Calculated properties

Task: estimate the r²SCAN+rVV10 result for InGaBi2 (space group P-4m2).
Answer: width of the photon-energy range with indefinite permittivity 0.00 eV, C*ab 7, perceptual lightness L* 87, colour coordinate a* -3, b* 6 and plasma energy (minimum over polarisation directions) 2.80 eV

Task: estimate the r²SCAN result for AlCHf3 (space group Cmcm, No. 63).
Answer: width of the photon-energy range with indefinite permittivity 0.01 eV, C*ab 5, perceptual lightness L* 73, colour coordinate a* -1, b* 5 and plasma energy (minimum over polarisation directions) 2.53 eV

Task: estimate the r²SCAN result for La2O (space group P4/mmm, No. 123).
Answer: width of the photon-energy range with indefinite permittivity 0.00 eV, C*ab 5, perceptual lightness L* 87, colour coordinate a* -1, b* 4 and plasma energy (minimum over polarisation directions) 5.40 eV

Q: What does r²SCAN give for Sr2NiIr2 (space group Immm)?
A: The width of the photon-energy range with indefinite permittivity is 0.56 eV, the C*ab is 2, the perceptual lightness L* is 74.8, the colour coordinate a* is 2, the b* is 1 and the plasma energy (minimum over polarisation directions) is 1.22 eV.

Q: What does r²SCAN give for Se5Ti (space group Cmcm, No. 63)?
A: The width of the photon-energy range with indefinite permittivity is 0.00 eV, the C*ab is 11, the perceptual lightness L* is 73, the colour coordinate a* is 2, the b* is 10 and the planar-surface αs is 53 %.

Task: estimate the r²SCAN+D4 result for As2Se (space group P-3m1, No. 164).
Answer: width of the photon-energy range with indefinite permittivity 0.00 eV, C*ab 4, perceptual lightness L* 80, colour coordinate a* 0.00, b* -4 and planar-surface αs 46 %

Task: estimate the r²SCAN result for CaCu5-type LaNi5 (space group P6/mmm, No. 191).
Answer: width of the photon-energy range with indefinite permittivity 0.00 eV, C*ab 4, perceptual lightness L* 83, colour coordinate a* -1, b* 4 and plasma energy (minimum over polarisation directions) 3.69 eV

Q: What does r²SCAN give for C5ScTa5 (space group C2/m, No. 12)?
A: The width of the photon-energy range with indefinite permittivity is 0.00 eV, the C*ab is 2, the perceptual lightness L* is 74, the colour coordinate a* is -2, the b* is 1 and the plasma energy (minimum over polarisation directions) is 3.29 eV.

Task: estimate the r²SCAN result for C3Er2Mo2 (space group C2/m, No. 12).
Answer: width of the photon-energy range with indefinite permittivity 0.00 eV, C*ab 8, perceptual lightness L* 73.2, colour coordinate a* -1, b* 8 and plasma energy (minimum over polarisation directions) 2.41 eV

Task: estimate the r²SCAN result for AlC2Hf4 (space group P63/mmc, No. 194).
Answer: width of the photon-energy range with indefinite permittivity 0.00 eV, C*ab 12, perceptual lightness L* 74, colour coordinate a* 2, b* 12 and plasma energy (minimum over polarisation directions) 1.88 eV

Task: estimate the r²SCAN result for La3Sn4 (space group Cmcm).
Answer: width of the photon-energy range with indefinite permittivity 0.00 eV, C*ab 3, perceptual lightness L* 77, colour coordinate a* 0.00, b* 3 and plasma energy (minimum over polarisation directions) 1.80 eV

Q: What does r²SCAN give for AlCoFe2 (space group Immm, No. 71)?
A: The width of the photon-energy range with indefinite permittivity is 0.00 eV, the C*ab is 0.0, the perceptual lightness L* is 76.1, the colour coordinate a* is 0.00, the b* is 0.0 and the plasma energy (minimum over polarisation directions) is 5.62 eV.

Q: What does r²SCAN give for MgPd2Sn2 (space group P-3m1, No. 164)?
A: The width of the photon-energy range with indefinite permittivity is 0.00 eV, the C*ab is 4, the perceptual lightness L* is 79, the colour coordinate a* is -2, the b* is -4 and the plasma energy (minimum over polarisation directions) is 4.30 eV.

Task: estimate the r²SCAN result for Nb4GeC2 (space group Cmcm).
Answer: width of the photon-energy range with indefinite permittivity 0.00 eV, C*ab 5, perceptual lightness L* 79, colour coordinate a* 0.00, b* 5 and plasma energy (minimum over polarisation directions) 2.86 eV

Q: What does r²SCAN give for Mg3Au2Zn (space group Cmmm)?
A: The width of the photon-energy range with indefinite permittivity is 0.00 eV, the C*ab is 0.4, the perceptual lightness L* is 95, the colour coordinate a* is 0.00, the b* is 0.0 and the plasma energy (minimum over polarisation directions) is 7.79 eV.

Task: estimate the r²SCAN result for C11b CuHf2.
Answer: width of the photon-energy range with indefinite permittivity 0.00 eV, C*ab 2, perceptual lightness L* 77, colour coordinate a* -1, b* -2 and plasma energy (minimum over polarisation directions) 3.08 eV

Q: What does r²SCAN+rVV10 give for AsSb3Te2 (space group C2/c, No. 15)?
A: The width of the photon-energy range with indefinite permittivity is 0.00 eV, the C*ab is 0.0, the perceptual lightness L* is 95.2, the colour coordinate a* is 0.00, the b* is 0.0 and the plasma energy (minimum over polarisation directions) is 7.75 eV.

Q: What does r²SCAN give for Bi5Ga2O12 (space group C2/m)?
A: The width of the photon-energy range with indefinite permittivity is 0.00 eV, the C*ab is 12, the perceptual lightness L* is 55, the colour coordinate a* is -3, the b* is 11 and the plasma energy (minimum over polarisation directions) is 0.57 eV.

Q: What does r²SCAN give for La2NiP2 (space group P63/mmc, No. 194)?
A: The width of the photon-energy range with indefinite permittivity is 0.00 eV, the C*ab is 11, the perceptual lightness L* is 70, the colour coordinate a* is 3, the b* is 10.3 and the plasma energy (minimum over polarisation directions) is 1.35 eV.

Task: estimate the r²SCAN result for IrOTi3 (space group Cmcm, No. 63).
Answer: width of the photon-energy range with indefinite permittivity 0.00 eV, C*ab 3, perceptual lightness L* 77, colour coordinate a* 0.00, b* 3 and plasma energy (minimum over polarisation directions) 2.74 eV

Task: estimate the r²SCAN result for Co4Ga3Ge (space group R3, No. 146).
Answer: width of the photon-energy range with indefinite permittivity 0.00 eV, C*ab 10, perceptual lightness L* 77.2, colour coordinate a* 1, b* 10 and plasma energy (minimum over polarisation directions) 2.32 eV

Q: What does r²SCAN give for C15b HfNi5?
A: The width of the photon-energy range with indefinite permittivity is 0.00 eV, the C*ab is 8, the perceptual lightness L* is 83, the colour coordinate a* is 0.00, the b* is 8 and the plasma energy (minimum over polarisation directions) is 2.86 eV.

Task: estimate the r²SCAN result for GeSb7Zr4 (space group Pm, No. 6).
Answer: width of the photon-energy range with indefinite permittivity 0.00 eV, C*ab 1, perceptual lightness L* 77, colour coordinate a* 0.00, b* -1 and plasma energy (minimum over polarisation directions) 1.07 eV

Task: estimate the r²SCAN result for CuRhZr2 (space group P21/m, No. 11).
Answer: width of the photon-energy range with indefinite permittivity 0.00 eV, C*ab 5, perceptual lightness L* 77, colour coordinate a* 1, b* 4 and plasma energy (minimum over polarisation directions) 2.86 eV